Task: estimate the HSE06 result for the vacancy–F complex (v(Si)–F(i)) in 4H-SiC (4H polytype, charge 0, spin 3/2, on the hexagonal site of Si, about Cs symmetry, nucleus: C with 3 Si at 1.83 to 1.84 Å, with the most spin, mean of 3 alike) (remark: a state with opposed spins is lower; not HSE06's ground state).
Answer: principal ¹³C hyperfine coupling constant of smallest magnitude 12.5 MHz, intermediate-magnitude principal value of the ¹³C hyperfine tensor 12.7 MHz, ¹³C hyperfine tensor eigenvalue with the largest absolute value 79.2 MHz and core-polarization contribution to the ¹³C isotropic hyperfine coupling constant -25.4 MHz

Task: estimate the HSE06 result for substitutional Ti (Ti(C)) in diamond (C) (charge -1, spin 1/2, about D2d symmetry, nucleus: C with 4 C at 1.54 to 1.56 Å, 2.96 Å from the atom with the most spin, mean of 4 alike).
Answer: principal ¹³C hyperfine coupling constant of smallest magnitude -0.28 MHz, intermediate-magnitude principal value of the ¹³C hyperfine tensor -2.06 MHz, ¹³C hyperfine tensor eigenvalue with the largest absolute value -2.07 MHz and core-polarization contribution to the ¹³C isotropic hyperfine coupling constant 0.15 MHz

Q: What does HSE06 give for C on O's site next to interstitial Cu in α-quartz SiO2 (space group P3221) (charge 0, spin 1/2, about C1 symmetry, nucleus: C with 2 Si at 1.76 Å and 1 Cu at 1.82 Å, part of the defect and with the most spin)?
A: The principal ¹³C hyperfine coupling constant of smallest magnitude is 7.53 MHz, the intermediate-magnitude principal value of the ¹³C hyperfine tensor is 10.0 MHz, the ¹³C hyperfine tensor eigenvalue with the largest absolute value is 188 MHz and the core-polarization contribution to the ¹³C isotropic hyperfine coupling constant is -68.2 MHz.

Task: estimate the HSE06 result for the As–C complex (As(Si)–C(i)) in Si-I (charge 0, spin 1/2, about Cs symmetry, nucleus: C with 2 Si at 1.85 to 1.86 Å and 1 As at 1.90 Å, part of the defect and with the most spin) (remark: sensitive to the k-mesh).
Answer: principal ¹³C hyperfine coupling constant of smallest magnitude 18.3 MHz, intermediate-magnitude principal value of the ¹³C hyperfine tensor 19.6 MHz, ¹³C hyperfine tensor eigenvalue with the largest absolute value 184 MHz and core-polarization contribution to the ¹³C isotropic hyperfine coupling constant -65.7 MHz